- Au2 Ga2 Sn1 Sr1 (P-3m1, No. 164), (11-20) slab, 9.0 Å thick film: HSE DOS near E$_{F}$ (about ±0.2 eV) 0.347 states/eV per atom
- alpha-Ta$_{2}$C, gallium atom occupying a tantalum lattice site (Ga$_\text{Ta}$), 8.33% Ga substitution: HSE DOS near E$_{F}$ (about ±0.4 eV) 0.257 states/eV per atom
- MgBe2P2 (P-3m1), (10-11) surface, 14.0 Å film: SOGGA E$_{surf}$ 0.7 J/m2
- Cr8 W1 (I4/mmm, No. 139): WC (remark: doubtful: it includes the strain energy of another functional's geometry) ΔE$_{f}$ 0.1 eV/atom
- ZnGeSbAs (I212121): GGA-PBEsol G$_{Hill}$ 31.44 GPa, Hill-averaged Young's modulus 80.04 GPa, highest zone-center phonon frequency of the computed cell 243.4 cm^-1, formation energy referenced to the I-42d phases of ZnGeAs$_{2}$ and ZnGeSb$_{2}$ 26.97 meV per atom, Hill-averaged Poisson ratio 0.273, longitudinal sound velocity v$_{l}$ (polycrystalline) 4.276 km s⁻¹
- Al2 As3 B1 (Imm2, No. 44), (010) slab, 22.8 Å thick film: HSE conduction band minimum below the vacuum level 3.7 eV
- Co1 Cu3 Ni1 (R3m, No. 160): EAM (force field) min. optical phonon freq. at Γ (imag. as negative) 70.22 cm^-1
- In4 P3 Sb1 (Pmm2, No. 25), iron atom occupying an indium lattice site (Fe$_\text{In}$) (next to 2 P and 2 Sb), substituted fraction x = 1/16: r²SCAN+rVV10 energy of substitution 1.3 eV